Calculated properties

## monoclinic InS (indium monosulfide) (No. 12)
r2SCAN+rVV10 results
magnitude of C<sub>Q</sub>(S): 5.25 MHz
highest zero-field quadrupole resonance frequency of the S nuclei: 2.69 MHz

## tetragonal CrPd<sub>9</sub>Cu<sub>2</sub> (No. 123)
DFT-r2SCAN results
magnitude of C<sub>Q</sub>(Cu): 0.653 MHz
highest zero-field quadrupole resonance frequency of the Cu nuclei: 0.326 MHz

## rhombohedral Rb<sub>6</sub>SrBr<sub>8</sub> (No. 148)
r2SCAN+rVV10 results
magnitude of C<sub>Q</sub>(Sr): 1.38 MHz
highest zero-field quadrupole resonance frequency of the Sr nuclei: 0.231 MHz

## orthorhombic BaLa<sub>2</sub>NbN<sub>4</sub> (No. 63)
DFT-r2SCAN results
magnitude of C<sub>Q</sub>(La): 11.8 MHz
highest zero-field quadrupole resonance frequency of the La nuclei: 2.31 MHz
V<sub>zz</sub>(Nb): 9.42 ×10²¹ V/m²
quadrupole asymmetry parameter for niobium: 0.54
magnitude of C<sub>Q</sub>(Nb): 72.9 MHz
highest zero-field quadrupole resonance frequency of the Nb nuclei: 11.8 MHz

## tetragonal HgCoBr<sub>4</sub> (No. 112)
r2SCAN+U+rVV10 results
magnitude of C<sub>Q</sub>(Br): 207 MHz
highest zero-field quadrupole resonance frequency of the Br nuclei: 113 MHz

## tetragonal CaInMo<sub>2</sub>O<sub>8</sub> (No. 82)
r2SCAN+U results
magnitude of C<sub>Q</sub>(In): 130 MHz
highest zero-field quadrupole resonance frequency of the In nuclei: 21.7 MHz

## tetragonal Heusler Rh<sub>2</sub>FeSb
DFT-r2SCAN results
magnitude of C<sub>Q</sub>(Sb): 37.0 MHz
highest zero-field quadrupole resonance frequency of the Sb nuclei: 11.1 MHz

## monoclinic KBe<sub>2</sub>GaCl<sub>6</sub> (No. 15)
r2SCAN+rVV10 results
magnitude of C<sub>Q</sub>(Be): 0.369 MHz
highest zero-field quadrupole resonance frequency of the Be nuclei: 0.191 MHz
V<sub>zz</sub>(Ga): 0.87 ×10²¹ V/m²
quadrupole asymmetry parameter for gallium: 0.24
magnitude of C<sub>Q</sub>(Ga): 3.60 MHz
highest zero-field quadrupole resonance frequency of the Ga nuclei: 1.82 MHz